r²SCAN gives the recoil ejection of MgF from the surface of MgO(100) with each replaced O exchanged for 2 F, 2.8 per nm², starting from the bare surface (kick along the outward normal to the group MgF as a whole with ligands that it shared with its neighbours, which has 3 Mg-F and 1 F-Mg bonds to the surface and whose Mg is outermost, 1.41 nm² cell at 0 K) a mean Bader charge of the Mg bonded to it (before the kick) of 1.70 e.